Calculated properties

Task: estimate the DFT-r2SCAN result for intermetallic CaMg2Ag2 [I4/mmm] (remark: metallic, and in good metals electrons carry most of the heat).
Answer: Pugh's ductility index (B/G) 4.23, P-wave velocity VP 3.79 km/s, shear-wave speed cs 1.61 km/s, Debye velocity 1.82 km/s, Debye temperature (ΘD) 190 K and κ_min 0.48 W m-1 K-1

Q: What does DFT-r2SCAN give for MgTiRh2 [P4/mmm] (remark: metallic, and in good metals electrons carry most of the heat)?
A: The Pugh's ductility index (B/G) is 1.96, the P-wave velocity VP is 5.86 km/s, the shear-wave speed cs is 3.23 km/s, the Debye velocity is 3.60 km/s, the Debye temperature (ΘD) is 437 K and the κ_min is 1.1 W m-1 K-1.

Task: estimate the DFT-r2SCAN result for intermetallic Sc5Ru4Pt [P4/mmm] (remark: metallic, and in good metals electrons carry most of the heat).
Answer: Pugh's ductility index (B/G) 2.53, P-wave velocity VP 5.30 km/s, shear-wave speed cs 2.70 km/s, Debye velocity 3.02 km/s, Debye temperature (ΘD) 353 K and κ_min 0.92 W m-1 K-1

Q: What does r2SCAN+rVV10 give for C12H12I3N2Sb [P-1]?
A: The Pugh's ductility index (B/G) is 2.17, the P-wave velocity VP is 2.68 km/s, the shear-wave speed cs is 1.43 km/s, the Debye velocity is 1.60 km/s, the Debye temperature (ΘD) is 197 K and the κ_min is 0.53 W m-1 K-1.

Q: What does DFT-r2SCAN give for CrNi12Ge3 [P4/mmm] (remark: metallic, and in good metals electrons carry most of the heat)?
A: The Pugh's ductility index (B/G) is 2.26, the P-wave velocity VP is 6.04 km/s, the shear-wave speed cs is 3.19 km/s, the Debye velocity is 3.56 km/s, the Debye temperature (ΘD) is 477 K and the κ_min is 1.4 W m-1 K-1.

Q: What does DFT-r2SCAN give for intermetallic CaY2In9 [P4/mmm] (remark: metallic, and in good metals electrons carry most of the heat)?
A: The Pugh's ductility index (B/G) is 1.98, the P-wave velocity VP is 3.59 km/s, the shear-wave speed cs is 1.97 km/s, the Debye velocity is 2.19 km/s, the Debye temperature (ΘD) is 224 K and the κ_min is 0.49 W m-1 K-1.

Q: What does DFT-r2SCAN give for NpRu2 [Fd-3m] (remark: metallic, and in good metals electrons carry most of the heat)?
A: The Pugh's ductility index (B/G) is 6.46, the P-wave velocity VP is 3.83 km/s, the shear-wave speed cs is 1.37 km/s, the Debye velocity is 1.56 km/s, the Debye temperature (ΘD) is 178 K and the κ_min is 0.54 W m-1 K-1.

Q: What does DFT-r2SCAN give for intermetallic Sc4Ag3Ga [P4/mmm] (remark: metallic, and in good metals electrons carry most of the heat)?
A: The Pugh's ductility index (B/G) is 2.47, the P-wave velocity VP is 4.74 km/s, the shear-wave speed cs is 2.43 km/s, the Debye velocity is 2.72 km/s, the Debye temperature (ΘD) is 300 K and the κ_min is 0.73 W m-1 K-1.

Task: estimate the DFT-r2SCAN result for the scandium platinum aluminum germanide Sc2Pt4AlGe [Amm2] (remark: metallic, and in good metals electrons carry most of the heat).
Answer: Pugh's ductility index (B/G) 2.67, P-wave velocity VP 4.53 km/s, shear-wave speed cs 2.26 km/s, Debye velocity 2.54 km/s, Debye temperature (ΘD) 297 K and κ_min 0.78 W m-1 K-1

Task: estimate the r2SCAN+U result for KV(SO4)2 [R-3].
Answer: Pugh's ductility index (B/G) 1.03, P-wave velocity VP 4.57 km/s, shear-wave speed cs 2.97 km/s, Debye velocity 3.25 km/s, Debye temperature (ΘD) 410 K and κ_min 1.0 W m-1 K-1

Task: estimate the DFT-r2SCAN result for CsCl-type CaTl (remark: metallic, and in good metals electrons carry most of the heat).
Answer: Pugh's ductility index (B/G) 1.85, P-wave velocity VP 3.00 km/s, shear-wave speed cs 1.68 km/s, Debye velocity 1.87 km/s, Debye temperature (ΘD) 182 K and κ_min 0.38 W m-1 K-1

Task: estimate the DFT-r2SCAN result for intermetallic Sc6AgAl5 [Cmmm] (remark: metallic, and in good metals electrons carry most of the heat).
Answer: Pugh's ductility index (B/G) 2.11, P-wave velocity VP 6.09 km/s, shear-wave speed cs 3.28 km/s, Debye velocity 3.66 km/s, Debye temperature (ΘD) 405 K and κ_min 0.97 W m-1 K-1